crystal  space group  case  functional  remark  result  experiment
Co5Pd2Ni5  C2/m  -  EAM (force field)  -  bulk elastic modulus 168 GPa  -
Rb4Te3Se  Pm  biaxial ε∥ = +3%, (001) plane  GLLB-SC  -  reciprocal of the direction-averaged inverse hole effective mass 0.892 m_0  -
CaMnF6  P312  -  GGA-PBEsol  doubtful  me* 8.34 m_0  -
WMo2S2Se2Te2  P3m1  -  rVV10  -  volume 23 A^3/atom  -
In2Al3P4Sb  Imm2  -  r2SCAN meta-GGA  -  reciprocal of the direction-averaged inverse hole effective mass 0.347 m_0; Voigt–Reuss–Hill shear modulus 40.19 GPa; Young's modulus (Voigt–Reuss–Hill average) 102.0 GPa; isotropic Poisson ratio (VRH) 0.268; Vickers hardness (empirical model) 6.069 GPa  -
FeCoPtPd  Pmmm  -  PET-OMat-S (machine-learned potential)  -  formation enthalpy -0.1 eV per atom  -
UZn2P2O10  C2/m  -  r2SCAN meta-GGA  without LO-TO splitting  top zone-centre optical mode 1103 cm-1  -
RbBrI6  R-3m  at the lattice parameters of KBrI6  GGA-PBEsol  -  calculated minimum direct band gap 1.112 eV  -
La2PdAs2  P63/mmc  -  r2SCAN meta-GGA  -  a-axis length 4.399 angstrom; cell length c 15.15 angstrom; ρ 6.986 g/cm^3; average distance from each atom to its closest neighbor 2.880 angstrom; shortest Pd–neighbor distance in the first coordination shell 2.540 angstrom; maximum first-shell bond length around palladium 2.540 angstrom  -
NpBr4  I41/amd  biaxial ε∥ = +1.5%, (100) plane  GGA-PBEsol  -  magnetic moment 0.6 μB per atom  -
In2Ge2S7  Fd-3m  -  SevenNet-0 (machine-learned potential)  -  Voigt–Reuss–Hill shear modulus 19.21 GPa; Young's modulus (Voigt–Reuss–Hill average) 53.56 GPa; second-order elastic constant C11 128.4 GPa; second-order elastic constant C12 62.59 GPa; second-order elastic constant C44 13.18 GPa; isotropic Poisson ratio (VRH) 0.394  -
LuPt2Ni  P4/mmm  -  GGA-PBEsol  -  density of electronic states g(E) within roughly 0.2 eV on either side of the Fermi level 0.771 states/eV per atom; ⟨vF⟩ 3.070 10⁵ m/s; near-EF spin polarization -32.78 %; Voigt–Reuss–Hill shear modulus 87.72 GPa; Young's modulus (Voigt–Reuss–Hill average) 228.2 GPa; second-order elastic constant C11 271.4 GPa  -
Ca3MgGa16  Pm  -  GGA-PBEsol  -  density of electronic states g(E) within roughly 0.4 eV on either side of the Fermi level 0.221 states/eV per atom  -
NaLi2MoO4  I-4  -  r2SCAN meta-GGA  -  ρ 3.306 g/cm^3; average distance from each atom to its closest neighbor 1.932 angstrom  -
α-cristobalite GeO2  P41212  -  r2SCAN meta-GGA  without LO-TO splitting  top zone-centre optical mode 948 cm-1  GeO2 (rutile, P42/mnm): highest zone-centre phonon 870 cm⁻¹ (B2g Raman)
SiTe  P63mc  -  r²SCAN+rVV10  -  ρ 4.163 g/cm^3; average distance from each atom to its closest neighbor 2.669 angstrom; a-axis length 4.926 angstrom; cell length c 5.908 angstrom; shortest Si–X distance (X any atom) 2.669 angstrom  -
Fe3CoPt2  P2/m  biaxial ε∥ = -3.6%, (010) plane  EAM (force field)  -  energy difference ΔE with respect to the unstrained lattice 24.63 meV atom⁻¹; mean in-plane normal stress in the tension-positive convention -8.712 GPa  -
Ti4N2O5  I4cm  -  r²SCAN+D3(BJ)-ATM  -  me* 1.05 m_0  -
SnGe2C4Si  I-4  -  r2SCAN meta-GGA  -  calculated Eg 1.9 eV  -
Zr3Ti5Si8  Pm  -  AM05  -  density of electronic states g(E) within roughly 0.4 eV on either side of the Fermi level 0.390 states/eV per atom  -
YZr4TiGe4  P4/m  -  r2SCAN meta-GGA  -  formation enthalpy -0.8 eV per atom  -
NiAs-type ScTe  P63/mmc  -1.5% biaxial strain in the (10-10) plane  r2SCAN meta-GGA  doubtful  ⟨vF⟩ 2.951 10⁵ m/s  -
PtVMoS6  Cm  -  HSE06 hybrid DFT  -  density of electronic states g(E) within roughly 0.2 eV on either side of the Fermi level 0.194 states/eV per atom  -
Ba2Zn2PAsO  Cm  -  HSE06 hybrid DFT  doubtful  reciprocal of the direction-averaged inverse hole effective mass 0.402 m_0  -
T′-La4Ni3O8  -  pressure: 4 GPa  r2SCAN meta-GGA  -  volumetric strain -2.504 %  -
A-Gd2O3  -  +5.4% shear deformation between [11-20] and [1-100]  HLE17  -  calculated Eg 2.5 eV  unstrained Gd2O3 (cubic, Ia-3): band gap 5.4 eV
Pt3Zn4  R-3m  -  r²SCAN+rVV10  -  volume 15 A^3/atom  -
C2H8ClN5O  P-1  -  HSE06+D3  -  unit-cell edge length b 6.155 angstrom; cell length c 8.748 angstrom; ρ 1.572 g/cm^3; average distance from each atom to its closest neighbor 1.138 angstrom; shortest O–neighbor distance in the first coordination shell 0.973 angstrom; maximum first-shell bond length around oxygen 0.980 angstrom  -
Cs2ZnGeSe4  P4/nbm  -  HSE06 hybrid DFT  -  formation enthalpy -0.9 eV per atom  -
Pt7Ge  Fm-3m  -  GFN1-xTB (tight binding)  without LO-TO splitting  top zone-centre optical mode 165 cm-1  -
Cd4ZnS5  R3m  biaxial ε∥ = +1.6%, (0001) plane  r2SCAN meta-GGA  -  a-axis length 4.147 angstrom; cell length c 49.73 angstrom; ρ 4.543 g/cm^3; average distance from each atom to its closest neighbor 2.493 angstrom; shortest Cd–neighbor distance in the first coordination shell 2.541 angstrom; maximum first-shell bond length around cadmium 2.552 angstrom  -
BeMg2SeTe2  Imm2  biaxial ε∥ = -1.2%, (010) plane  r2SCAN meta-GGA  -  strong-absorption onset (α = 10 μm⁻¹) 4.077 eV; power reflection coefficient at 589 nm 18.85 %; refractive index at 589 nm 2.535; imaginary refractive index (589 nm) 0.001; refractive index at 193 nm 2.020; imaginary refractive index (193 nm) 2.427  -